[hybrid DFT (HSE06)] monoclinic ZrO2 (P2_1/c, No. 14), Y(Zr)–Si(Zr) complex, charge 0, spin 1/2, about C1 symmetry, nucleus: Zr with 7 O at 2.03 to 2.28 Å, 4.24 Å from the atom with the most spin (remark: a lower, rearranged state exists; the isotropic part is numerically unsure by about 3 MHz; the isotropic part lacks core polarization): isotropic ⁹¹Zr hyperfine coupling a = -26.6 MHz